compound, space group, case, theory, remark, result
antimony selenoiodide (SbSeI), "Pnma, No. 62", T = 600 K, r2SCAN+rVV10, -, frequency below which heat is carried in 100 nm grains (50%) 35 cm-1; frequency below which heat is carried in 100 nm grains (90%) 106 cm-1
Ge₂O₉Sr₃Ti, "P3̄m1, No. 164", -, r2SCAN meta-GGA, -, "rms displacement at 298 K (Sr, c) 0.071 Å; rms displacement at 298 K (Sr, perpendicular to c) 0.071 Å; rms displacement at 298 K (Ti, c) 0.056 Å; rms displacement at 298 K (Ti, perpendicular to c) 0.056 Å; rms displacement at 298 K (Ge, c) 0.050 Å; rms displacement at 298 K (Ge, perpendicular to c) 0.050 Å"
O₁₆P₃VZn₆, "P1, No. 1", hole carriers, HSE06 with spin–orbit coupling, "The holes are so heavy that they may hop rather than move in bands, which the calculation assumes", Seebeck coefficient at 600 K (doping 1e+18 per cm³) 789 μV/K; Seebeck coefficient at 600 K (doping 1e+19 per cm³) 590 μV/K; Seebeck coefficient at 600 K (doping 1e+20 per cm³) 392 μV/K; Seebeck coefficient at 600 K (doping 1e+21 per cm³) 197 μV/K
Ti2Ga3, P4/m, -, r2SCAN meta-GGA, -, percent change of axes for 1 percent of volume (a) 0.34; percent change of axes for 1 percent of volume (c) 0.32
AgSnTb, "P6₃mc, No. 186", -, r2SCAN meta-GGA, -, plasma energy (a) 2.1 eV; plasma energy (c) 1.3 eV
Ba₂Bi₂Zn, "Ibam, No. 72", -, r2SCAN with spin–orbit coupling, "The undoped crystal's own electrons and holes change the coefficient by 10 μV/K or more up to 10²⁰ per cm³ at 300 K, up to 10²⁰ at 600 K and up to 10²⁰ at 900 K, and the second set's often at heavier doping and lower temperature too. Those values hang on the overlap, and on giving electrons and holes the same relaxation time. r2SCAN can close a real gap. HSE06 gives these bands no gap", undoped Seebeck coefficient (300 K) 12 μV/K; undoped Seebeck coefficient (600 K) 20 μV/K; undoped Seebeck coefficient (900 K) 18 μV/K
GeSiO4, P3121, -, r2SCAN meta-GGA, -, band edge's slope at 300 K (valence edge at a fixed lattice) 0.58 meV/K; band edge's zero point shift (valence edge at a fixed lattice) 441 meV; band edge's shift at 300 K (valence edge at a fixed lattice) 546 meV
LaO₈V₂Y, "I4̄m2, No. 119", -, r2SCAN meta-GGA, signs depend on the cell's orientation, Pockels coefficient (r13) 0.74 pm/V; Pockels coefficient (r51) 0.39 pm/V
Si2ON2, Cmc21, O 1s core level, HSE06 hybrid DFT, -, binding energy from the valence band top 528.76 eV
F₅H₄K, "I4₁/a, No. 88", CB electrons, HSE06 with spin–orbit coupling, -, Seebeck coefficient at 600 K (doping 1e+18 per cm³) -524 μV/K; Seebeck coefficient at 600 K (doping 1e+19 per cm³) -328 μV/K; Seebeck coefficient at 600 K (doping 1e+20 per cm³) -147 μV/K
ordered Cs₀.₅Li₀.₅Cl, "P4/nmm, No. 129", -, r2SCAN+rVV10, -, rms displacement along one axis at 0 K (Cs) 0.050 Å; rms displacement along one axis at 0 K (Li) 0.101 Å; rms displacement along one axis at 0 K (Cl) 0.066 Å
Ba₃MgMo₂O₉, "C2, No. 5", -, r2SCAN+U and HSE06, -, elastic constant (C46) -6.6 GPa